DFT results

| Crystal | Space group | Case | Functional | Remark | Result |
|---|---|---|---|---|---|
| conversion of HCl and Ge(OH)₂(GeH₃)(OGeH₃) to GeH₃(OH) and GeCl(OH)₂(GeH₃) in an aqueous medium | - | non-ionized species at 1 mol·L⁻¹ in pure water, solvent not modeled explicitly | PBE0-D3(BJ)/SMD//B3LYP-D4 | checked against only a few measurements | change in Gibbs energy on reaction at 25 °C -44.9 kJ/mol |
| hexagonal La₂O₃ | P3̄m1 | Zr-H pair (Zr_{La}–Hᵢ), charge +2, C1 symmetry, atom: the defect's H, with 1 O, 1 Zr and 2 La as neighbours | r²SCAN | the structure may be metastable in r2SCAN; further local modes may be missing | d(H···O) to the closest acceptor that O–H points towards 1.68 Å; oxygen–oxygen distance from the donor to the closest acceptor that its O–H bond points towards 2.65 Å; angle at H between the donor O and the nearest acceptor (O) that the O-H group faces 167 ° |
| Cu | Fm3̄m | freestanding 1.24-nm-thick (111)-oriented thin film, 6 layers of atoms, upper face decorated with ordered chlorine adatoms (9 nm⁻²), J ∥ [12̄1], T = 300 K | RPBE on rescaled r2SCAN geometries | not checked against measurements; the adsorbed atoms are so close that they probably repel and overlap | ballistic conductance normalised to width 17.2 G₀/nm; ballistic conductance per unit cross-sectional area 1.05 ×10¹⁵ S/m²; bulk-normalized ballistic conductance per area 0.975; conductivity ratio σ/σ_bulk assuming equal, constant relaxation times 0.839; ballistic conductance relative to the clean film along the same crystal direction 0.981 |
| HfSiO4 | I41/amd | Cu on Hf's site | HSE | - | shortest Cu–O bond length, q = +1 1.91 Å; Cu off-site displacement, q = +1 0.45 Å; shortest Cu–O bond length, q = -1 1.99 Å; Cu off-site displacement, q = -1 0.40 Å; shortest Cu–O bond length, q = -2 2.06 Å; Cu off-site displacement, q = -2 0.07 Å |